First-principles data

Within r2SCAN, Pd substituting for W in tetragonal W2N (I4_1/amd) (remark: not checked against measurements; the host's order may not be its lowest; the ideal crystal is unstable in this method) is found to have a heat of solution of palladium (references: bulk Pd and bulk W) of 0.38 eV.
Within RPBE on r2SCAN geometries, amorphous Cu50Zr50 with one added Sn atom (relaxed from the largest voids, mean over sites) (remark: not checked against measurements; a learned potential made the glass) is found to have an E_sol (ref. bulk Sn) of -0.39 eV.
Within PBEsol on r2SCAN geometries, amorphous GeS2 with one added Co atom (charge +2, Fermi level at mid-gap, mean over cells' lowest sites) (remark: not checked against measurements; a learned potential made the glass; the guest binds to a flaw of the glass in some cells) is found to have an E_sol (ref. bulk Co) of 1.89 eV and an E_sol vs. isolated Co atom of -3.93 eV.
Within RPBE on rescaled r2SCAN geometries, one He atom captured by the N monovacancy in tetragonal TiAlN2 (I4_1/amd) (He next to 2 Ti and 1 Al and 3 N, including the vacancy's formation, He taken from He gas, removed N referred to the pure element) (remark: not checked against measurements) is found to have a heat of solution without zero-point correction of 6.90 eV and a heat of solution with the ZPE correction calculated in r2SCAN of 7.02 eV.
Within RPBE on r2SCAN geometries, Ta substituting for Si in orthorhombic IrSi (Pnma) (remark: not checked against measurements) is found to have a heat of solution of tantalum (references: bulk Ta and bulk Si) of 1.12 eV.
One triplet O2 molecule in Hf2Si2O5N2 in the amorphous state (at one cell's lowest site, centred 2.46 Å from the nearest atom of the undisturbed glass, closest contact O to O 2.52 Å) was studied in PBE0-D3(BJ) on r2SCAN+rVV10 geometries (remark: not checked against measurements; a learned potential made the glass; the search can miss sites where the gas takes an electron or reacts), where its incorporation energy relative to the isolated gas species (negative if bound) equals 0.90 eV.
Within PBEsol on rescaled r2SCAN geometries, Ar trapped at a vacancy of Al in Mo3Al (Pm-3n) (Ar next to 12 Mo, including the vacancy's formation, Ar taken from Ar gas, removed Al referred to the pure element) (remark: not checked against measurements) is found to have a heat of solution without zero-point correction of 9.64 eV and a heat of solution with the ZPE correction calculated in r2SCAN of 9.66 eV.
amorphous SrTiO3 with one added Rh atom (charge +2, Fermi level at mid-gap, mean over cells' lowest sites) was studied in HSE06 on r2SCAN geometries (remark: not checked against measurements; a learned potential made the glass), where its E_sol vs. isolated Rh atom equals -3.38 eV.
an interstitial Ag atom in organosilicate glass (SiCOH) with CH3:Si = 1:1 (charge 0, mean over cells' lowest sites) was studied in r2SCAN (remark: not checked against measurements; the glass is a bond-switching model), where its E_sol (ref. bulk Ag) equals 2.60 eV and its E_sol vs. isolated Ag atom equals -0.27 eV.
Within r2SCAN, Rh substituting for Ru in cubic RuAl (Pm-3m) (remark: not checked against measurements) is found to have a heat of solution of rhodium (references: bulk Rh and bulk Ru) of -1.08 eV.
an extra W atom in hydrogenated amorphous carbon (a-C:H) with 36% H (charge +1, Fermi level at mid-gap, mean over cells' lowest sites) was studied in r2SCAN (remark: not checked against measurements; the glass is a bond-switching model; the glass settled further in some cells), where its E_sol (ref. bulk W) equals 4.10 eV and its E_sol vs. isolated W atom equals -3.82 eV.
Within PBEsol on r2SCAN geometries, Cr on Ni's site in NiSi (Pnma) (remark: not checked against measurements) is found to have a heat of solution of chromium (references: bulk Cr and bulk Ni) of 1.32 eV.
Within optB86b-vdW on r2SCAN geometries, Nb on Si's site in Ni3Si (Pm-3m) (rich limits set by the pure elements or spontaneous vacancies, ignoring other compounds) (remark: not checked against measurements) is found to have a defect formation energy of dissolved Nb, Ni-rich chemical potentials, bulk Nb reference of -0.91 eV and a defect formation energy of dissolved Nb, Si-rich chemical potentials, bulk Nb reference of 0.90 eV.
Within RPBE on r2SCAN geometries, Fe substituting for Ta in hexagonal TaSi2 (P6_222) (remark: not checked against measurements) is found to have a heat of solution of iron (references: bulk Fe and bulk Ta) of 1.68 eV.
Within HSE06 on r2SCAN geometries, amorphous TiO2 with one added Ca atom (charge +2, Fermi level at mid-gap, mean over cells' lowest sites) (remark: not checked against measurements; a learned potential made the glass) is found to have an E_sol vs. isolated Ca atom of -8.58 eV.
Mn substituting for Si in orthorhombic Ni2Si (Pnma) was studied in r2SCAN (remark: not checked against measurements), where its heat of solution of manganese (references: bulk Mn and bulk Si) equals 1.10 eV.
Ru substituting for C in cubic HfC (Fm-3m) was studied in PBEsol on r2SCAN geometries (remark: not checked against measurements), where its heat of solution of ruthenium (references: bulk Ru, diamond-phase carbon) equals 6.95 eV.
One Kr atom in amorphous GeS2 (at one cell's lowest site, centred 3.7 Å from the nearest atom of the undisturbed glass, closest contact Kr to S 3.71 Å) was studied in PBE0-D3(BJ) on r2SCAN+rVV10 geometries (remark: not checked against measurements; a learned potential made the glass), where its incorporation energy relative to the isolated gas species (negative if bound) equals -0.34 eV.
Within r2SCAN+rVV10 on r2SCAN geometries, an extra W atom in PSG with P:Si = 1:8 (charge +1, Fermi level at mid-gap, mean over cells' lowest sites) (remark: not checked against measurements; the glass is a bond-switching model) is found to have an E_sol (ref. bulk W) of 3.70 eV and an E_sol vs. isolated W atom of -4.65 eV.
Within r2SCAN, Cu substituting for Al in tetragonal NbAl3 (I4/mmm) (the lowest of the inequivalent sites, rich limits set by the pure elements or spontaneous vacancies, ignoring other compounds) (remark: not checked against measurements) is found to have a defect formation energy of dissolved Cu, Nb-rich chemical potentials, bulk Cu reference of 0.07 eV and a defect formation energy of dissolved Cu, Al-rich chemical potentials, bulk Cu reference of 0.72 eV.
P at an interstitial site in hexagonal TaN (P-6m2) (most stable site, P takes a site of N and pushes that atom out, P next to 1 N and 6 Ta, host N displaced off the lattice sites, P taken from P2 gas) was studied in PBEsol on rescaled r2SCAN geometries (remark: not checked against measurements; the small cell strains the interstitial, raising its energy), where its heat of solution without zero-point correction equals 6.04 eV and its heat of solution with the ZPE correction calculated in r2SCAN equals 6.11 eV.
Within PBEsol on r2SCAN geometries, amorphous As2Se3 with one added Co atom (charge +3, Fermi level at mid-gap, mean over cells' lowest sites) (remark: not checked against measurements; a learned potential made the glass; charge or spin leaves the guest in some cells; the guest binds to a flaw of the glass in some cells; this method may prefer other sites) is found to have an E_sol (ref. bulk Co) of 1.46 eV and an E_sol vs. isolated Co atom of -4.36 eV.
Ca substituting for Nb in trigonal Nb2N (P-31m) (rich limits set by the pure elements or spontaneous vacancies, ignoring other compounds) was studied in r2SCAN (remark: not checked against measurements), where its defect formation energy of dissolved Ca, Nb-rich chemical potentials, bulk Ca reference equals 1.55 eV and its defect formation energy of dissolved Ca, N-rich chemical potentials, bulk Ca reference equals -0.03 eV.
Within r2SCAN, Ar at an interstitial site in hexagonal Ti (P6_3/mmc) (most stable site, Ar next to 6 Ti, Ar taken from Ar gas) (remark: not checked against measurements) is found to have a heat of solution without zero-point correction of 6.12 eV and a dissolution energy including zero-point vibrational energy of 6.17 eV.